First-principles data

1. gaseous WH2Cp2: PBE0-D3(BJ) shortest W-C distance from centre to ligand 2.216 angstrom, max. W-C bond length in the coordination sphere of the central W 2.33 angstrom, d(W-H), central atom to ligand 1.692 angstrom, partial charge on the central W from intrinsic atomic orbitals 0.70 e, Bader partial charge on the central tungsten atom 1.53 e
2. Mo(110), with half a layer of O in threefold hollows (2×1), N atom (bonded to H and 2 C) of intact adsorbed imidazole, coverage 0.89 per nm²: r2SCAN ΔSCF on r2SCAN+rVV10 geometries (remark: not checked against measurements; at best metastable, as a reacted form is lower) core-level N 1s binding-energy shift (relative to N bonded to H and 2 C in gaseous imidazole, after adding the adsorbate-free surface's work function) -0.37 eV, initial-state part of the N 1s shift (relative to N bonded to H and 2 C in gaseous imidazole, after adding the adsorbate-free surface's work function) 2.32 eV, final-state (screening) part of the N 1s shift (relative to N bonded to H and 2 C in gaseous imidazole, after adding the adsorbate-free surface's work function) -2.69 eV
3. breaking of the Si–N bond by aqueous HF plus H$_3$O⁺ in a Si(OSiH$_3$)$_2$(OH)-NHSiH$_3$ cluster representing silicon oxynitride, 3 further explicit waters, etchant at 1 mol/L, its parts already together, associative path: ωB97M-V/SMD//B3LYP-D4 (remark: this method missed its lab check; ωB97M-V's Si-N barriers are far below those from measured etch rates) Gibbs free energy of activation ΔG‡ at 25 °C for the greatest climb from the reactants or any previously reached minimum 27.4 kJ mol⁻¹, log10 of the per-bond transition state theory rate in s⁻¹ at 25 °C with 1 M preformed etchant complex 8.0
4. O-site N dopant in a-In$_2$O$_3$, at an O site originally bonded to In at 2.12 Å, In at 2.15 Å, In at 2.17 Å, In at 2.47 Å: HSE06 (relaxed in HSE06) (remark: a learned potential made the glass; not checked against measurements, and a related check on crystals missed; one site in one model; includes a lasting rearrangement of the glass) effective U parameter (correlation energy) -0.64 eV
5. gas-phase dissociative electron attachment e⁻ + NbO(OMe)2 → Nb(OMe)2⁻ + O: PBE0-D3(BJ)//ωB97X-D3(BJ) (remark: not checked against measurements) E$_{th}$ (thermochemical, 0 K) 6.66 eV
6. Cu$_2$O(100) surface bearing 5.6 bridging OH groups per nm², representing the native oxide of copper, tricarbonyl(trimethylenemethane)ruthenium adsorbed on a full inhibitor layer of butanethiol (bound by BuSH + OH* → C4H9S* + H2O; 5.6 per nm²), 1.43 nm² cell: r2SCAN+rVV10 shortest distance from the molecule's H to an inhibitor's C 2.69 angstrom, height of the precursor's Ru relative to the undisturbed layer's topmost non-H atom 3.8 angstrom, Q$_{Bader}$(adsorbate) -0.01 e
7. baddeleyite-type hafnia, (La$_\text{Hf}$ + Va$_\text{O}$) complex, charge +2, spin 1/2, on the O site with 3 Hf at a mean 2.08 Å, about C1 symmetry, nucleus: Hf with 6 O at 1.98 to 2.13 Å, 2.13 Å from the atom with the most spin: HSE06 (remark: the isotropic part lacks core polarization) isotropic hyperfine coupling constant of ¹⁷⁷Hf -23.8 MHz, dipolar ¹⁷⁷Hf hyperfine coupling constant T (A∥ = a$_{iso}$ + 2T) -0.41 MHz
8. amorphous SiO$_2$ with 4.1×10¹⁴ OH/cm², reaction O-H* + MoO2Cl2 → O-MoO2Cl* + HCl at a full inhibitor layer of ethanol (bound by EtOH + OH* → C2H5O* + H2O; 3.4 per nm²), less one molecule per cell,, 1.45 nm² cell, gas at 10 Pa: transition-state theory on HSE06-D3(BJ)//r2SCAN+rVV10 (remark: not checked against measurements; one patch of a glass that a learned potential made; the slab has a lower form; with estimated vibrations) k$_B$ T² d ln k/dT for the reaction from the adsorbed state at 400 °C 0.74 eV, log10 of the rate constant from the adsorbed state in s⁻¹ at 400 °C 7.7, lg(k$_{rev}$/s⁻¹), T = 400 °C 8.5, −k$_B$ d ln k$_{des}$/d(1/T) of the gaseous product at 400 °C 0.42 eV, 400 °C desorption rate constant of the gaseous product, as log10(k/s⁻¹) 12.0, decadic logarithm of the reaction probability per incident molecule at 400 °C -4.3